| compound | space group | case | functional | remark | result |
|---|---|---|---|---|---|
| CaHfTeO$_{6}$ | P312, No. 149 | - | r²SCAN | - | D$_{calc}$ 6.00 g/cm3; energy above the convex hull of competing phases 32 meV/atom; cohesion energy 5.63 eV per atom |
| Sn7Te2Cl10 | P1 | (2-10) surface | r²SCAN+rVV10 | - | specific surface energy 0.21 J/m2 |
| Co3BeSi4 | C2/m | - | PBEsol | - | D$_{calc}$ 5.35 g/cm3; energy above the convex hull of competing phases 59 meV/atom; DOS at E$_{F}$ 0.42 per eV per atom |
| SmNiGe$_{3}$ | Cmmm, No. 65 | - | r²SCAN | - | atomic volume 18.3 Å³ per atom |
| Sc$_{17}$CO$_{6}$N$_{10}$ | C2/m, No. 12 | - | r²SCAN, from the optical spectrum | - | intraband plasma frequency 3.86 eV |
| Na$_{2}$FeRhO$_{4}$ | P2/m, No. 10 | gap: HSE06, wavelength: 193, thickness: 500 | an independent-particle absorption spectrum (r²SCAN+U, shifted to HSE06's gap) | - | calculated absorption onset relative to the band gap 0.02 eV; refractive index n (λ = 193 nm) 2.74; optical birefringence at 193 nm 0.263 |
| GaAlTe$_{5}$ | Cm, No. 8 | - | r²SCAN+rVV10 | - | atomic volume 32.3 Å³ per atom |
| La3Au3BiSb3 | C2 | - | derived from AMSET without the carriers' screening of phonons (r²SCAN's bands fitted to HSE06's, with spin-orbit coupling), and from the phonons' Boltzmann equation (r²SCAN) | - | ZT_max (p-type, T = 900 K, κ$_{ph}$ scaled from 300 K) 2.53 |
| LuCdF5 | C2/c | - | PBE0 | - | calculated energy gap 7.41 eV |
| LiGa6Si | Cmc21 | - | strained cells' stresses (r²SCAN+rVV10) | - | longitudinal modulus M passed to AMSET 112 GPa |
| SrMg$_{3}$Te$_{4}$ | P3m1, No. 156 | - | r²SCAN | - | total magnetic moment per atom 0.00 Bohr magnetons per atom |
| Ba(IO3)2·H2O | C2/c | - | DD-r²SCANH with spin-orbit coupling | - | calculated energy gap 6.54 eV |
| ScOF | Pca2$_{1}$, No. 29 | temperature: 300 | Boltzmann equation in r²SCAN | - | Tr(κ$_{L}$)/3 (r2SCAN, T = 300 K) 4.7 W/mK; 300 K lattice thermal conductivity (LTC) in the lowest-κ direction from r2SCAN Boltzmann transport calculations 3.14 W/mK; κ$_{L}$,max/κ$_{L}$,min at 300 K (r2SCAN, BTE) 1.76; r2SCAN BTE mode-averaged phonon linewidth normalized by frequency at 300 K 2.95 %; coherence fraction κ$_{C}$/(κ$_{P}$ + κ$_{C}$) at 300 K from r2SCAN BTE calculations 14.20 % |
| PdAu2Be3 | P4mm | - | r²SCAN | - | Allen-Dynes logarithmic average frequency ω$_{ln}$ calculated with the r2SCAN functional 15.6 meV; defect-free London length λ$_{L}$ with the r2SCAN functional 36 nm; intrinsic coherence length ξ$_{0}$ from r²SCAN 1579 nm; λ⟨ω²⟩ (r2SCAN) 357 meV² |
| KNaGa2Sb8 | Pmn21 | temperature: 600, bands: hse06, carriers: electrons, doping: 19 | AMSET without the carriers' screening of phonons (r²SCAN's bands fitted to HSE06's, with spin-orbit coupling) | - | polar optical phonon (POP) fraction of intrinsic electron scattering at 600 K 78 %; polar optical phonon scattering rate of electrons in the pure crystal at 600 K 53.2 per ps; electrical conductivity σ calculated with AMSET for 10¹⁹ cm⁻³ electron doping at 600 K 101 S/cm; AMSET-predicted Seebeck coefficient α at 600 K for 10¹⁹ cm⁻³ electron doping -373 μV/K |
| CoAl(BO$_{3}$)$_{2}$ | R-3, No. 148 | temperature: 300, grain: 20, mass of: Al, mass: 69.7 | Boltzmann equation in r²SCAN+U, with Al's mass set to 69.7 | - | directionally averaged κ$_{L}$ (300 K, 20 nm grains, r²SCAN+U phonon BTE, one element's mass modified) 9.33 W/mK |
| Ga$_{2}$Se$_{5}$ | I4/m, No. 87 | - | HSE06 | - | calculated energy gap 2.28 eV |
| InSbSe | Pnma, No. 62 | - | HSE06 | - | calculated min. direct gap 1.43 eV |
| W$_{2}$ReC$_{3}$ | P-6m2, No. 187 | - | r²SCAN | - | atomic volume 10.2 Å³ per atom |
| AgSr$_{2}$Cu$_{2}$V$_{3}$O$_{12}$ | I4$_{1}$/a, No. 88 | temperature: 300 | Boltzmann equation in PET-OMat, on a structure that the potential relaxed and DFT didn't | - | coherence fraction κ$_{C}$/κ$_{L}$ at 300 K (MLIP, BTE) 73.59 %; Γ$_{4ph}$/Γ$_{total}$ of heat-carrying modes (300 K, BTE, ML potential) 12.1 %; cutoff MFP giving half of the total lattice thermal conductivity at 300 K by the BTE with a machine-learned force field 1.5 nm; phonon thermal conductivity along a at 300 K from the BTE with MLIP force constants 0.90 W/mK; κ$_{lat}$ along the b axis at 300 K from the phonon Boltzmann equation with a machine-learned potential 0.90 W/mK; MLIP-based BTE lattice thermal conductivity along c at 300 K 0.65 W/mK |
| K2NaAgAl4S8 | P212121 | (010) surface | r²SCAN+rVV10 | perhaps lowered by a distortion | specific surface energy 0.67 J/m2 |
| PtIrO$_{2}$ | R-3m, No. 166 | - | r²SCAN | - | shear modulus μ 60 GPa; E-modulus 165 GPa |
| WTeSe | P-3m1 | temperature: 300 | Boltzmann equation in r²SCAN+rVV10 | - | directionally averaged lattice thermal conductivity κ$_{L}$ at 300 K from the r2SCAN phonon BTE 24.61 W/mK; 300 K lattice thermal conductivity (LTC) in the lowest-κ direction from r2SCAN Boltzmann transport calculations 1.20 W/mK; lattice thermal conductivity anisotropy κ$_{max}$/κ$_{min}$ at 300 K (dispersion-corrected r2SCAN) 30.2; mode-averaged phonon linewidth normalized by frequency at 300 K in r2SCAN with van der Waals corrections 0.3 %; coherence fraction κ$_{C}$/(κ$_{P}$ + κ$_{C}$) at 300 K from r2SCAN BTE calculations 0.00 % |
| SbB$_{3}$N$_{3}$ | P3, No. 143 | - | r²SCAN+rVV10 | - | atomic volume 13.9 Å³ per atom |